We ran r2SCAN on orthorhombic palladium copper antimonide Pd8CuSb2 (Immm) and found that its per-atom electron population of the occupied Sb(5p) states is 3.2 and its centroid of the occupied Sb 5p PDOS (EF = 0) is -4.73 eV.
When orthorhombic hafnium zinc carbide Hf6ZnC4 (Cmcm) is calculated with r2SCAN, the per-atom electron population of the occupied Hf(5d) states is 2.9, the per-atom electron population of the occupied Zn(3d) states is 9.9, the centroid of the occupied Zn 3d PDOS (EF = 0) is -7.33 eV, the per-atom electron population of the occupied C(2p) states is 3.4 and the centroid of the occupied C 2p PDOS (EF = 0) is -3.16 eV.
We ran r2SCAN+rVV10 on BaTiTe3 (C2221) and found that its per-atom electron population of the occupied Te(5p) states is 4.7 and its centroid of the occupied Te 5p PDOS (EF = 0) is -2.61 eV.
When monoclinic AtRhTe (C2/m) is calculated with r2SCAN+rVV10, the per-atom electron population of the occupied At(6p) states is 5.1 and the DOS-weighted average of E − E_VBM over occupied At 6p states is -3.32 eV.
We ran r2SCAN on monoclinic barium palladium uranium oxide Ba2PdUO6 (C2/m) and found that its per-atom electron population of the occupied U(5f) states is 2.5, its DOS-weighted average of E − E_VBM over occupied U 5f states is -2.69 eV, its per-atom electron population of the occupied O(2p) states is 4.8 and its DOS-weighted average of E − E_VBM over occupied O 2p states is -3.04 eV.
When orthorhombic erbium rhodium germanide ErRhGe (Pnma) is calculated with r2SCAN, the per-atom electron population of the occupied Er(5d) states is 2.1, the centroid of the occupied Er 5d PDOS (EF = 0) is -2.67 eV, the per-atom electron population of the occupied Rh(4d) states is 8.3, the centroid of the occupied Rh 4d PDOS (EF = 0) is -2.77 eV, the per-atom electron population of the occupied Ge(4s) states is 1.3 and the centroid of the occupied Ge 4s PDOS (EF = 0) is -9.29 eV.
When rhombohedral nickel palladium antimonide NiPd3Sb8 (R-3) is calculated with r2SCAN, the per-atom electron population of the occupied Sb(5p) states is 3.3 and the centroid of the occupied Sb 5p PDOS (EF = 0) is -3.08 eV.
We ran r2SCAN on tetragonal Sc-Cu-Zn compound ScCu8Zn4 (I4/mmm) and found that its per-atom electron population of the occupied Sc(3d) states is 1.9, its centroid of the occupied Sc 3d PDOS (EF = 0) is -2.05 eV, its per-atom electron population of the occupied Cu(3d) states is 9.8, its centroid of the occupied Cu 3d PDOS (EF = 0) is -3.15 eV, its per-atom electron population of the occupied Zn(3d) states is 10 and its centroid of the occupied Zn 3d PDOS (EF = 0) is -7.74 eV.
When K2FeO3 (C2/c) is calculated with r2SCAN+U, the per-atom electron population of the occupied K(3p) states is 5.9, the DOS-weighted average of E − E_VBM over occupied K 3p states is -12.82 eV, the per-atom electron population of the occupied Fe(3d) states is 5.7, the DOS-weighted average of E − E_VBM over occupied Fe 3d states is -5.08 eV, the per-atom electron population of the occupied O(2p) states is 5.1 and the DOS-weighted average of E − E_VBM over occupied O 2p states is -2.28 eV.
When orthorhombic FeO4SiZn (Cmcm) is calculated with r2SCAN+U, the per-atom electron population of the occupied Zn(3d) states is 9.9, the DOS-weighted average of E − E_VBM over occupied Zn 3d states is -6.33 eV, the per-atom electron population of the occupied Fe(3d) states is 6.2, the DOS-weighted average of E − E_VBM over occupied Fe 3d states is -3.34 eV, the per-atom electron population of the occupied Si(3p) states is 0.9 and the DOS-weighted average of E − E_VBM over occupied Si 3p states is -6.24 eV.
We ran r2SCAN on trigonal Hf-Ni-Cu-Al compound HfNiCuAl (P-3m1) and found that its per-atom electron population of the occupied Al(3p) states is 2.6 and its centroid of the occupied Al 3p PDOS (EF = 0) is -3.16 eV.
We ran r2SCAN on rhombohedral strontium mercury osmium oxide Sr2HgOsO6 (R3) and found that its per-atom electron population of the occupied Hg(5d) states is 9.8, its DOS-weighted average of E − E_VBM over occupied Hg 5d states is -6.73 eV, its per-atom electron population of the occupied Os(5d) states is 5.0, its DOS-weighted average of E − E_VBM over occupied Os 5d states is -5.37 eV, its per-atom electron population of the occupied O(2p) states is 5.0 and its DOS-weighted average of E − E_VBM over occupied O 2p states is -3.53 eV.
When C7H11ClN2O2S (P-1) is calculated with r2SCAN+rVV10, the per-atom electron population of the occupied N(2p) states is 3.5, the DOS-weighted average of E − E_VBM over occupied N 2p states is -5.05 eV, the per-atom electron population of the occupied S(3p) states is 3.7, the DOS-weighted average of E − E_VBM over occupied S 3p states is -2.61 eV, the per-atom electron population of the occupied Cl(3p) states is 5.7 and the DOS-weighted average of E − E_VBM over occupied Cl 3p states is -0.46 eV.
When triclinic C14H12N2O3S (P-1) is calculated with r2SCAN+rVV10, the per-atom electron population of the occupied N(2p) states is 3.4, the DOS-weighted average of E − E_VBM over occupied N 2p states is -5.33 eV, the per-atom electron population of the occupied S(3p) states is 1.4 and the DOS-weighted average of E − E_VBM over occupied S 3p states is -8.24 eV.
When rhombohedral Nb-Fe-Ga compound Nb3Fe8Ga (R3m) is calculated with r2SCAN, the per-atom electron population of the occupied Nb(4d) states is 4.3, the centroid of the occupied Nb 4d PDOS (EF = 0) is -2.56 eV, the per-atom electron population of the occupied Fe(3d) states is 6.8, the centroid of the occupied Fe 3d PDOS (EF = 0) is -2.63 eV, the per-atom electron population of the occupied Ga(4s) states is 1.2 and the centroid of the occupied Ga 4s PDOS (EF = 0) is -7.34 eV.
When monoclinic sodium plutonium selenide Na2PuSe3 (C2/m) is calculated with r2SCAN+rVV10, the per-atom electron population of the occupied Pu(6d) states is 2.4, the per-atom electron population of the occupied Pu(5f) states is 5.1, the DOS-weighted average of E − E_VBM over occupied Pu 5f states is -1.28 eV, the per-atom electron population of the occupied Se(4p) states is 4.7 and the DOS-weighted average of E − E_VBM over occupied Se 4p states is -1.63 eV.